ScZr2Pd2 [P4/mbm] was studied in DFT-r2SCAN, where its elastic shear modulus equals 34.8 GPa, its Young modulus equals 95.6 GPa, its Poisson coefficient equals 0.37, its mass per unit volume equals 7.38 g/cm³, its bulk modulus (K) equals 126 GPa and its elastic anisotropy (universal index) equals 0.67.

Ca3Ni2Ge4 [C2/m] was studied in DFT-r2SCAN, where its shortest Ni–Ge distance equals 2.33 Å and its shortest Ca–Ge distance equals 3.04 Å.

Ba2Mg4Zn3Al [P-4m2] was studied in DFT-r2SCAN, where its Drude plasma frequency equals 3.41 eV, its Fermi velocity vF (rms) equals 4.60 ×10⁵ m/s, its figure of merit ρ0λ equals 21.5 ×10⁻¹⁶ Ω m², its lowest free-carrier plasma energy equals 2.13 eV, its Drude plasma energy (maximum over directions) equals 3.90 eV and its product of resistivity and electron mean free path along the most favourable axis equals 16.8 ×10⁻¹⁶ Ω m².

Within DFT-r2SCAN, Sc3Hf4N8 [C2/m] is found to have a L* (CIELAB colour) of 54, an a* of -3, a CIE 1976 b* coordinate of -9 and a C* of 10.

Within DFT-r2SCAN, Ba3Au2In3 [Cmcm] is found to have an average partial charge on barium by Bader partitioning of 1.20 e, an average partial charge on gold by Bader partitioning of -1.25 e and an average partial charge on indium by Bader partitioning of -0.36 e.

Within r²SCAN+U, ZnVSF5 [P-1] is found to have an effective mass of electrons in the [110] direction of 2.5 mₑ.

Within DFT-HSE06, Rb3Bi2NpSe6 [C2/m] is found to have a calculated Eg of 2.11 eV.

Within DFT-r2SCAN, Nb3GeB [Cmcm] is found to have an E_form of -0.59 eV per atom.

Within DFT-r2SCAN, Mg4TaRh5 [P4/mmm] is found to have an elastic constant C11 of 219 GPa, an elastic constant C12 of 111 GPa, an elastic constant C13 of 96.7 GPa, an elastic constant C33 of 208 GPa, an elastic constant C44 of 74.7 GPa and an elastic constant C66 of 87.8 GPa.

C12H10Br2Te [I4_1] was studied in r²SCAN+rVV10, where its 2p orbital population per C atom (occupied states) equals 3.1, its 1s orbital population per H atom (occupied states) equals 0.7, its occupied H 1s band center relative to the valence band maximum equals -5.20 eV, its 5s orbital population per Te atom (occupied states) equals 1.8, its occupied Te 5s band center relative to the valence band maximum equals -10.68 eV and its 5p orbital population per Te atom (occupied states) equals 3.1.

Within r²SCAN+U+rVV10 shifted to the HSE06 gap, NaScCrCl6 [C2/c] is found to have a n at 589 nm along the indicatrix axis 34° from the crystallographic c axis of 1.75, a n(589 nm) at 36° from the a axis of 1.80 and a refractive index nb at 589 nm of 1.82.

TaNbPtAu [P4mm] was studied in DFT-r2SCAN, where its Ta 5d partial density of states at the Fermi level per eV per Ta atom equals 1.09, its Nb 4d partial density of states at the Fermi level per eV per Nb atom equals 2.05, its Pt 5d partial density of states at the Fermi level per eV per Pt atom equals 0.30 and its Au 5d partial density of states at the Fermi level per eV per Au atom equals 0.20.

Within r²SCAN+rVV10, CsKSn2O3 [R-3m] is found to have an electron density-of-states effective mass of 0.72 mₑ, an effective density of states in the conduction band at room temperature of 1.5e+19 per cm³, an energy separation between the two lowest conduction bands of 0.00 eV, a mh of 0.27 mₑ, a density of states effective mass of holes of 0.26 mₑ and an effective density of states for holes at room temperature of 3.3e+18 per cm³.

Na4BiIn3S8 [R-3m] was studied in DFT-r2SCAN, where its In quadrupolar coupling constant CQ (absolute value) equals 26.0 MHz and its highest ν_NQR(In) equals 4.01 MHz.

Mn3RhS6 [R-3] was studied in DFT-r2SCAN, where its average partial charge on manganese by Bader partitioning equals 1.31 e, its average partial charge on rhodium by Bader partitioning equals 0.59 e and its average partial charge on sulfur by Bader partitioning equals -0.75 e.

Within DFT-r2SCAN, Mg2InAl [P4/mmm] is found to have an average partial charge on magnesium by Bader partitioning of 1.46 e, an average partial charge on indium by Bader partitioning of -1.24 e and an average partial charge on aluminum by Bader partitioning of -1.67 e.

C12H12N2O2S2Zn [Fdd2] was studied in r²SCAN+rVV10, where its 2p orbital population per N atom (occupied states) equals 2.9, its occupied N 2p band center relative to the valence band maximum equals -7.09 eV, its 1s orbital population per H atom (occupied states) equals 0.7, its occupied H 1s band center relative to the valence band maximum equals -6.57 eV, its 3d orbital population per Zn atom (occupied states) equals 10 and its occupied Zn 3d band center relative to the valence band maximum equals -5.81 eV.

Within DFT-r2SCAN, LaNi2Ge [P63/mmc] is found to have a 4s orbital population per Ge atom (occupied states) of 1.4, a DOS-weighted average of E − EF over occupied Ge 4s states of -9.50 eV, a 4p orbital population per Ge atom (occupied states) of 3.2 and a DOS-weighted average of E − EF over occupied Ge 4p states of -3.45 eV.

Within DFT-r2SCAN, LaNi3Pt2 [Cmmm] is found to have a L* (CIELAB colour) of 82, an a* of 1, a CIE 1976 b* coordinate of 2 and a C* of 3.

Cr2S3 [P-1] was studied in DFT-r2SCAN, where its shortest Cr–S distance equals 2.32 Å.

La3Mg7Ga4 [C2/m] was studied in DFT-r2SCAN, where its Drude plasma frequency equals 2.44 eV, its Fermi velocity vF (rms) equals 3.68 ×10⁵ m/s, its figure of merit ρ0λ equals 33.1 ×10⁻¹⁶ Ω m², its lowest free-carrier plasma energy equals 2.02 eV, its Drude plasma energy (maximum over directions) equals 2.94 eV and its product of resistivity and electron mean free path along the most favourable axis equals 24.0 ×10⁻¹⁶ Ω m².

Ba2SrGe2 [P4/mbm] was studied in DFT-r2SCAN, where its 5p orbital population per Ba atom (occupied states) equals 6.0, its DOS-weighted average of E − EF over occupied Ba 5p states equals -13.71 eV, its 4s orbital population per Ge atom (occupied states) equals 1.7, its DOS-weighted average of E − EF over occupied Ge 4s states equals -7.45 eV, its 4p orbital population per Ge atom (occupied states) equals 3.8 and its DOS-weighted average of E − EF over occupied Ge 4p states equals -1.23 eV.

Within DFT-HSE06, K3TbSi3O8(OH)2 [Pnma] (remark: 4f levels left out) is found to have a calculated Eg of 6.50 eV.

Y3PbC [Pm-3m] was studied in DFT-r2SCAN, where its optical dielectric constant (real part, 633 nm) equals 6.1 and its imaginary part of the relative permittivity at 633 nm equals 17.

Within DFT-r2SCAN, La4RuIn [F-43m] is found to have a R at λ = 450 nm of 58 %, a R at λ = 550 nm of 59 %, a R at λ = 633 nm of 60 % and a R at λ = 650 nm of 59 %.

C20H36Cl2CuN12O8 [P-1] was studied in r²SCAN+rVV10, where its energy above the convex hull equals 393 meV/atom, its atomisation energy per atom equals 4.27 eV per atom and its mass per unit volume equals 1.67 g/cm³.

Within r²SCAN+rVV10, Ca2La4Bi3N2 [I4/mmm] is found to have an E_form of -1.28 eV per atom.

Within DFT-r2SCAN, VCr2B2 [P4/mbm] is found to have a mean atomic volume of 9.1 A^3/atom.

Within DFT-r2SCAN, the 99Ru Mössbauer spectrum of NiRuGaAl [F-43m] is found to have a ruthenium isomer shift referenced to metallic ruthenium of -0.44 mm/s and a Ru quadrupole coupling constant of 0.00 mm/s.

C8H8N2S [P-1] was studied in r²SCAN+rVV10, where its Pugh ratio (K/G) equals 1.99, its longitudinal speed of sound equals 3.66 km s⁻¹, its vt equals 2.01 km s⁻¹, its average speed of sound equals 2.24 km s⁻¹, its Debye temperature (ΘD) equals 311 K and its glass limit of κ_lat equals 0.93 W/m-K.

Within DFT-r2SCAN, Ce2Rh3Ge5 [Ibam] is found to have a 4s orbital population per Ge atom (occupied states) of 1.3, a DOS-weighted average of E − EF over occupied Ge 4s states of -8.94 eV, a 4p orbital population per Ge atom (occupied states) of 2.6 and a DOS-weighted average of E − EF over occupied Ge 4p states of -3.38 eV.

Within DFT-r2SCAN, La3Fe4Al2 [C2/m] is found to have a Drude plasma frequency of 1.65 eV, a Fermi velocity vF (rms) of 1.88 ×10⁵ m/s, a figure of merit ρ0λ of 36.3 ×10⁻¹⁶ Ω m², a lowest free-carrier plasma energy of 1.29 eV, a Drude plasma energy (maximum over directions) of 1.90 eV and a product of resistivity and electron mean free path along the most favourable axis of 28.0 ×10⁻¹⁶ Ω m².